Simulation summary

With HSE06 on r2SCAN geometries, we obtain for an O atom (bonded to 1 In and 2 Ga; 2.71 Å from the defect) at an O vacancy (charge +2; the missing O was bonded to 2 In and 1 Ga; nearest metals In at 2.1 Å, Ga at 2.5 Å, In at 2.6 Å, In at 3.2 Å and In at 3.3 Å) in non-crystalline In-Ga oxide of metal composition In:Ga = 1:1 (remark: such values missed their lab check; a learned potential made the glass; includes a lasting rearrangement of the glass) an oxygen-17 quadrupolar coupling C_Q of 5.19 MHz.

With r2SCAN with semicore states, we obtain for an O atom (bonded to 1 Ga and 2 Zn at 1.81 to 1.93 Å) in amorphous oxide with a metal composition of In:Ga:Zn = 1:3:6 (non-defective cell, melt-quench realization 1) (remark: such values missed their lab check; a learned potential made the glass) an oxygen-17 quadrupolar coupling C_Q of 5.11 MHz.

With DFT (r2SCAN), we obtain for an O atom (bonded to 1 Ga and 2 Zn; 1.73 Å from the defect) at interstitial H (charge +1; as a hydroxyl; nearest metals Ga at 2.4 Å, Ga at 2.6 Å, Zn at 2.6 Å, Zn at 2.6 Å and Zn at 2.6 Å) in non-crystalline Ga-Zn oxide of metal composition Ga:Zn = 1:1 (remark: such values missed their lab check; a learned potential made the glass; includes a lasting rearrangement of the glass) an oxygen-17 quadrupolar coupling C_Q of 3.94 MHz and an asymmetry η<sub>Q</sub> of the quadrupole coupling tensor of 0.53.

Calculations on an O atom (bonded to 2 Ga and 2 Zn at 1.95 to 2.06 Å) in amorphous oxide with a metal composition of In:Ga:Zn = 1:3:2 (non-defective cell, melt-quench realization 3) with HSE06 on r2SCAN geometries (remark: such values missed their lab check; a learned potential made the glass; the sign means little, as η is near 1) yield an oxygen-17 quadrupolar coupling C_Q of 1.64 MHz.

With DFT (r2SCAN), we obtain for an O atom (bonded to 2 In and 1 Zn; to 2 In and 2 Zn without the defect; 2.75 Å from the defect) at an O vacancy holding one H (charge +1; as H on metal; the missing O was bonded to 3 In; nearest metals In at 2.0 Å, In at 2.5 Å, Zn at 2.8 Å, In at 2.9 Å and In at 3.3 Å) in amorphous In-Ga-Zn oxide (In:Ga:Zn = 4:2:3) (remark: such values missed their lab check; a learned potential made the glass) an oxygen-17 quadrupolar coupling C_Q of 3.91 MHz and an asymmetry η<sub>Q</sub> of the quadrupole coupling tensor of 0.61.

Calculations on an O atom (bonded to 2 In, 1 Ga and 1 Zn; 2.81 Å from the defect) at an O vacancy (charge 0; the missing O was bonded to 3 Ga; nearest metals Ga at 1.5 Å, Ga at 1.7 Å, Ga at 2.6 Å, Ga at 3.4 Å and Zn at 3.4 Å) in amorphous oxide with a metal composition of In:Ga:Zn = 1:2:1 with HSE06 on r2SCAN geometries (remark: such values missed their lab check; a learned potential made the glass; the sign means little, as η is near 1) yield an oxygen-17 quadrupolar coupling C_Q of 3.51 MHz.

With DFT (r2SCAN), we obtain for an O atom (bonded to 1 In, 1 Ga and 2 Zn; 2.76 Å from the defect) at an O vacancy (charge +2; the missing O was bonded to 1 In, 1 Ga and 2 Zn; nearest metals Zn at 2.1 Å, Zn at 2.3 Å, In at 2.5 Å, Zn at 3.0 Å and Ga at 3.1 Å) in amorphous InGaZnO4 (cooled at 3 K/ps) (remark: such values missed their lab check; a learned potential made the glass; includes a lasting rearrangement of the glass) an oxygen-17 quadrupolar coupling C_Q of -2.26 MHz and an asymmetry η<sub>Q</sub> of the quadrupole coupling tensor of 0.70.

Calculations on an O atom (bonded to 3 Ga; 2.61 Å from the defect) at interstitial H (charge -1; as H on metal; nearest metals Ga at 1.5 Å, Ga at 2.5 Å, In at 2.5 Å, Ga at 3.0 Å and Ga at 3.2 Å) in non-crystalline In-Ga oxide of metal composition In:Ga = 1:5 with DFT (r2SCAN) (remark: such values missed their lab check; a learned potential made the glass; usually not the lowest form at this charge; includes a lasting rearrangement of the glass) yield an oxygen-17 quadrupolar coupling C_Q of 6.67 MHz and an asymmetry η<sub>Q</sub> of the quadrupole coupling tensor of 0.19.

Calculations on an O atom (bonded to 3 Ga at 1.87 to 1.95 Å) (the 3rd highest in coupling of 3 such) in amorphous Ga2O3 (defect-free, quenched sample 1) with r2SCAN with semicore states (remark: such values missed their lab check; a learned potential made the glass) yield an oxygen-17 quadrupolar coupling C_Q of 5.40 MHz.

With DFT (r2SCAN), we obtain for an O atom (bonded to 2 In and 1 Ga; 2.80 Å from the defect) at an O vacancy holding one H (charge -1; as H on metal; the missing O was bonded to 4 In; nearest metals In at 2.0 Å, In at 2.1 Å, In at 2.2 Å, In at 2.8 Å and Ga at 3.3 Å) in non-crystalline In-Ga oxide of metal composition In:Ga = 1:2 (remark: such values missed their lab check; a learned potential made the glass; metals trap two of the electrons, and in HSE06 such forms are almost never as stable as charge +1) an oxygen-17 quadrupolar coupling C_Q of 5.52 MHz and an asymmetry η<sub>Q</sub> of the quadrupole coupling tensor of 0.10.

Calculations on an O atom (bonded to 3 In; 3.86 Å from the defect) at interstitial H (charge +1; as a hydroxyl; nearest metals In at 2.7 Å, In at 2.7 Å, In at 2.8 Å, In at 3.1 Å and In at 3.3 Å) in non-crystalline In<sub>2</sub>O<sub>3</sub> with HSE06 on r2SCAN geometries (remark: such values missed their lab check; a learned potential made the glass; includes a lasting rearrangement of the glass) yield an oxygen-17 quadrupolar coupling C_Q of 4.94 MHz.

With HSE06 on r2SCAN geometries, we obtain for an O atom (of a hydroxyl; neighbours Zn at 2.01 Å (which has 4 O), Zn at 2.12 Å (4 O), In at 2.14 Å (5 O); H at 1.011 Å; 1.01 Å from the defect) at interstitial H (charge +1; as a hydroxyl; nearest metals Zn at 2.3 Å, Zn at 2.4 Å, Zn at 2.4 Å, In at 2.5 Å and Zn at 2.6 Å) in amorphous oxide with a metal composition of In:Ga:Zn = 1:1:4 (remark: such values missed their lab check; a learned potential made the glass; includes a lasting rearrangement of the glass) an oxygen-17 quadrupolar coupling C_Q of 4.06 MHz and an asymmetry η<sub>Q</sub> of the quadrupole coupling tensor of 0.56.

Calculations on an O atom (bonded to 3 In and 1 Ga; to 2 In and 1 Ga without the defect; 3.02 Å from the defect) at interstitial H (charge -1; as a hydroxyl; nearest metals In at 2.8 Å, In at 2.8 Å, In at 2.9 Å, In at 3.0 Å and In at 3.1 Å) in amorphous oxide with a metal composition of In:Ga:Zn = 2:1:1 with HSE06 on r2SCAN geometries (remark: such values missed their lab check; a learned potential made the glass; it may ionize in a larger cell; metals trap two of the electrons, and in HSE06 such forms are almost never as stable as charge +1; includes a lasting rearrangement of the glass) yield an oxygen-17 quadrupolar coupling C_Q of -3.91 MHz.

With LAK on r2SCAN geometries, we obtain for an O atom (bonded to 4 Zn; 2.77 Å from the defect) at an O vacancy holding one H (charge -1; as H on metal; the missing O was bonded to 1 Ga and 3 Zn; nearest metals Zn at 1.4 Å, Zn at 1.9 Å, Zn at 2.0 Å, Ga at 2.3 Å and Zn at 3.3 Å) in amorphous Ga-Zn oxide (Ga:Zn = 1:5) (remark: such values missed their lab check; a learned potential made the glass; it may ionize in a larger cell; metals trap two of the electrons, and in HSE06 such forms are almost never as stable as charge +1) an oxygen-17 quadrupolar coupling C_Q of -3.20 MHz.

With HSE06 on r2SCAN geometries, we obtain for an O atom (bonded to 1 Ga and 3 Zn; to 1 Ga and 2 Zn without the defect; 3.13 Å from the defect) at an O vacancy (charge 0; the missing O was bonded to 2 Ga and 2 Zn; nearest metals Ga at 1.6 Å, Ga at 1.7 Å, Zn at 2.6 Å, Zn at 2.8 Å and Zn at 3.3 Å) in non-crystalline Ga-Zn oxide of metal composition Ga:Zn = 1:2 (remark: such values missed their lab check; a learned potential made the glass; includes a lasting rearrangement of the glass) an oxygen-17 quadrupolar coupling C_Q of -1.83 MHz.

Calculations on an O atom (bonded to 2 Ga and 1 Zn; 2.82 Å from the defect) at an O vacancy holding one H (charge -1; as H on metal; the missing O was bonded to 3 Ga; nearest metals Ga at 1.8 Å, Ga at 2.4 Å, Ga at 2.5 Å, Ga at 2.6 Å and Zn at 3.0 Å) in non-crystalline Ga-Zn oxide of metal composition Ga:Zn = 2:1 with DFT (r2SCAN) (remark: such values missed their lab check; a learned potential made the glass; metals trap two of the electrons, and in HSE06 such forms are almost never as stable as charge +1; the sign means little, as η is near 1) yield an oxygen-17 quadrupolar coupling C_Q of 4.33 MHz and an asymmetry η<sub>Q</sub> of the quadrupole coupling tensor of 0.94.

With HSE06 on r2SCAN geometries, we obtain for an O atom (bonded to 4 In; 3.04 Å from the defect) at an O vacancy holding one H (charge -1; as H on metal; the missing O was bonded to 4 In; nearest metals Ga at 1.6 Å, In at 2.2 Å, In at 2.3 Å, In at 2.6 Å and In at 3.7 Å) in non-crystalline In-Ga oxide of metal composition In:Ga = 3:1 (remark: such values missed their lab check; a learned potential made the glass; it may ionize in a larger cell; metals trap two of the electrons, and in HSE06 such forms are almost never as stable as charge +1) an oxygen-17 quadrupolar coupling C_Q of 1.66 MHz.

With HSE06 on r2SCAN geometries, we obtain for an O atom (neighbours Ga at 1.84 Å (which has 5 O), Ga at 1.84 Å (4 O), Ga at 2.07 Å (4 O); 2.46 Å from the defect) at an O vacancy holding one H (charge -1; as H on metal; the missing O was bonded to 3 Ga; nearest metals Ga at 1.5 Å, Ga at 1.7 Å, Ga at 1.9 Å, Ga at 3.3 Å and Ga at 3.5 Å) in non-crystalline Ga-Zn oxide of metal composition Ga:Zn = 5:1 (remark: such values missed their lab check; a learned potential made the glass; metals trap two of the electrons, and in HSE06 such forms are almost never as stable as charge +1) an oxygen-17 quadrupolar coupling C_Q of 5.48 MHz and an asymmetry η<sub>Q</sub> of the quadrupole coupling tensor of 0.77.

Calculations on an O atom (bonded to 3 In and 1 Zn at 1.93 to 2.30 Å) in non-crystalline In-Zn oxide of metal composition In:Zn = 2:1 (non-defective cell, melt-quench realization 2) with r2SCAN with semicore states (remark: such values missed their lab check; a learned potential made the glass) yield an oxygen-17 quadrupolar coupling C_Q of -2.18 MHz.

Calculations on an O atom (bonded to 1 In, 1 Ga and 1 Zn; to 1 In, 1 Ga and 2 Zn without the defect; 2.84 Å from the defect) at an O vacancy (charge +2; the missing O was bonded to 1 In and 3 Zn; nearest metals In at 2.1 Å, Zn at 2.3 Å, Zn at 2.5 Å, Zn at 2.8 Å and Ga at 3.4 Å) in amorphous oxide with a metal composition of In:Ga:Zn = 1:1:2 with LAK on r2SCAN geometries (remark: such values missed their lab check; a learned potential made the glass) yield an oxygen-17 quadrupolar coupling C_Q of 5.36 MHz.

Calculations on an O atom (bonded to 3 In and 1 Ga at 1.87 to 2.49 Å) in amorphous oxide with a metal composition of In:Ga:Zn = 10:1:1 (non-defective cell, melt-quench realization 4) with r2SCAN with semicore states (remark: such values missed their lab check; a learned potential made the glass) yield an oxygen-17 quadrupolar coupling C_Q of 2.95 MHz.

Calculations on an O atom (bonded to 1 In and 2 Ga; to 2 In and 1 Ga without the defect; 2.46 Å from the defect) at interstitial H (charge -1; as H on metal; nearest metals In at 1.8 Å, In at 2.2 Å, Ga at 2.9 Å, In at 3.0 Å and Zn at 3.7 Å) in amorphous oxide with a metal composition of In:Ga:Zn = 3:1:1 with LAK on r2SCAN geometries (remark: such values missed their lab check; a learned potential made the glass; usually not the lowest form at this charge; includes a lasting rearrangement of the glass) yield an oxygen-17 quadrupolar coupling C_Q of 4.75 MHz.

With LAK on r2SCAN geometries, we obtain for an O atom (bonded to 3 In at 2.07 to 2.12 Å) in amorphous oxide with a metal composition of In:Ga:Zn = 2:2:1 (non-defective cell, melt-quench realization 2) (remark: such values missed their lab check; a learned potential made the glass) an oxygen-17 quadrupolar coupling C_Q of 2.42 MHz.

With DFT (r2SCAN), we obtain for an O atom (bonded to 3 In and 1 Zn at 1.94 to 2.29 Å) in amorphous In-Ga-Zn oxide (In:Ga:Zn = 5:1:6) (defect-free, quenched sample 1) (remark: such values missed their lab check; a learned potential made the glass) an oxygen-17 quadrupolar coupling C_Q of 2.03 MHz and an asymmetry η<sub>Q</sub> of the quadrupole coupling tensor of 0.56.

Calculations on an O atom (bonded to 3 In and 1 Zn; 2.80 Å from the defect) at an O vacancy holding one H (charge +1; as H on metal; the missing O was bonded to 3 In and 1 Zn; nearest metals In at 2.0 Å, In at 2.2 Å, Zn at 2.2 Å, In at 2.7 Å and In at 3.5 Å) in amorphous oxide with a metal composition of In:Ga:Zn = 5:1:3 with LAK on r2SCAN geometries (remark: such values missed their lab check; a learned potential made the glass; the sign means little, as η is near 1) yield an oxygen-17 quadrupolar coupling C_Q of 1.20 MHz.

Calculations on an O atom (bonded to 3 In and 2 Zn; to 3 In and 1 Zn without the defect; 3.13 Å from the defect) at an O vacancy (charge +2; the missing O was bonded to 2 In and 2 Zn; nearest metals In at 2.1 Å, Zn at 2.6 Å, Zn at 2.6 Å, In at 2.7 Å and Zn at 3.2 Å) in amorphous In-Zn oxide (In:Zn = 1:3) with LAK on r2SCAN geometries (remark: such values missed their lab check; a learned potential made the glass; includes a lasting rearrangement of the glass; the sign means little, as η is near 1) yield an oxygen-17 quadrupolar coupling C_Q of -3.03 MHz.

With LAK on r2SCAN geometries, we obtain for an O atom (bonded to 3 In; to 4 In without the defect; 3.24 Å from the defect) at an O vacancy holding one H (charge -1; as H on metal; the missing O was bonded to 2 In and 1 Ga; nearest metals In at 1.7 Å, In at 1.8 Å, In at 2.1 Å, In at 3.0 Å and In at 3.6 Å) in amorphous oxide with a metal composition of In:Ga:Zn = 4:1:1 (remark: such values missed their lab check; a learned potential made the glass; it may ionize in a larger cell; metals trap two of the electrons, and in HSE06 such forms are almost never as stable as charge +1) an oxygen-17 quadrupolar coupling C_Q of 4.12 MHz.

With LAK on r2SCAN geometries, we obtain for an O atom (bonded to 2 In and 1 Zn; to 3 In and 1 Zn without the defect; 3.04 Å from the defect) at an O vacancy holding one H (charge +1; as H on metal; the missing O was bonded to 1 In and 2 Zn; nearest metals Zn at 2.0 Å, Zn at 2.2 Å, In at 2.5 Å, Zn at 3.0 Å and In at 3.1 Å) in amorphous In-Ga-Zn oxide (In:Ga:Zn = 2:1:3) (remark: such values missed their lab check; a learned potential made the glass) an oxygen-17 quadrupolar coupling C_Q of 5.12 MHz.